hexagonal ScAlN2 in P-6m2, same cell size and shape as GaAlN2; PBEsol; electron band mass 0.46 m0
Y2In3BN6 in Cm; r²SCAN; electron band mass 0.24 m0
trigonal WMo3Se2Te6 in P3m1, uniaxially strained by +3% along [1-100]; vdW-DF-C09; electron band mass 0.80 m0
monoclinic Zn2Sn2P3As in C2, under biaxial strain of +2% in the (010) plane, other dimensions fixed; PBE (remark: doubtful: the gap is so narrow that the bands may be inverted); electron band mass 0.02 m0
tetragonal Ba2ZrPbO6 in P4/mmm; PBEsol; electron band mass 0.21 m0
trigonal InGa3Se2S2 in P3m1; PBE+D3(BJ); electron band mass 0.14 m0
In3GaSe3S, 2D slab, isotropic in-plane strain of +0.75%; LDA; electron band mass 0.19 m0
BaMgC2O6 in R-3m, +2.25% biaxial strain in the (10-10) plane; PBE+D3; electron band mass 0.98 m0
trigonal CdZnSe2 in P-3m1; LDA (VWN); electron band mass 0.10 m0
orthorhombic W3MoSe8 in Pmm2, +3% [010] uniaxial strain, lateral dimensions fixed; GFN1-xTB (tight binding); electron band mass 0.75 m0
trigonal Te2MoO9 in P-3m1, external pressure of 6 GPa; PBE (remark: doubtful: the gap is so narrow that the bands may be inverted); electron band mass 0.20 m0
monoclinic CsRbLi4Cl6 in C2/m; PBE; electron band mass 0.44 m0